First-principles data

Compound, Symmetry, Functional, Formation enthalpy [eV/atom]
Mn5MgO8, C2, PBE+U, -2.20
NiCsSi3O8, C2, PBE+U, -2.69